{"compound": "Nb2TaO6", "system": "isolated sheet", "method": "GGA-PBEsol", "work function [eV]": 5.4}
{"compound": "VWS4", "system": "isolated sheet, +0.8% equibiaxial in-plane strain", "method": "r²SCAN", "work function [eV]": 6.0}
{"compound": "Sb2OSe2", "system": "isolated sheet", "method": "r²SCAN", "work function [eV]": 4.5}
{"compound": "WHfS3Se", "system": "sheet, on the lattice of WMoS3Se", "method": "LDA", "remark": "doubtful", "work function [eV]": 6.1}